| formula | symmetry | system | functional | remark | result |
|---|---|---|---|---|---|
| AgSn4 | #68 | - | DFT-PBEsol | - | DOS within ~0.4 eV of EF 0.447 states/eV per atom |
| CaPt2Au4 | I4/mmm | - | WC | - | DOS within ~0.4 eV of EF 0.440 states/eV per atom |
| ZrTa5Al2C4 | #164 | W substitutional on Ta (site 3 of 3), 1 in 20 | r2SCAN+SOC | - | DOS within ~0.4 eV of EF 0.241 states/eV per atom |
| beta-MoB2 | R-3m | Mn substituting for Mo, 1 in 8 | DFT-r2SCAN | - | DOS within ~0.4 eV of EF 0.296 states/eV per atom |
| alpha′-Ag3In | Pm-3m | Bi substituting for In, 1 in 8 | DFT-HSE06 | doubtful | DOS within ~0.4 eV of EF 0.289 states/eV per atom |
| Ta2W2MoRu5 | #10 | neutral Ta monovacancy, 30-atom cell | r2SCAN+SOC | - | DOS within ~0.4 eV of EF 0.486 states/eV per atom |
| Sn3SiGe4 | #38 | neutral Sn monovacancy (next to 2 Ge, 1 Si and 1 Sn), 32-atom cell | r2SCAN+D3(BJ) | doubtful: a label or description may not fit the structure that was computed | DOS within ~0.4 eV of EF 0.201 states/eV per atom |
| Zr2V3Mn | #166 | - | rev-vdW-DF2 | - | DOS within ~0.4 eV of EF 1.136 states/eV per atom |
| Ag4Zn2Al | #65 | In substitutional on Al, 1 in 4 | DFT-PBEsol | doubtful | DOS within ~0.4 eV of EF 0.277 states/eV per atom |
| Heusler NbRu2Al | - | Pd substitutional on Al, 1 in 8 | HSE12 | - | DOS within ~0.4 eV of EF 0.281 states/eV per atom |
| Nb2RuPd5 | Pbam | - | OFR2 | - | DOS within ~0.4 eV of EF 0.642 states/eV per atom |
| Ru2Co7Cu7 | #156 | Ir substitutional on Co (site 5 of 7), 4.76% Ir | DFT-r2SCAN | - | DOS within ~0.4 eV of EF 0.639 states/eV per atom; spin polarization near EF -35.82 %; cell spin magnetic moment 36.57 μB; highest spin magnetic moment among all atomic sites 1.985 μB |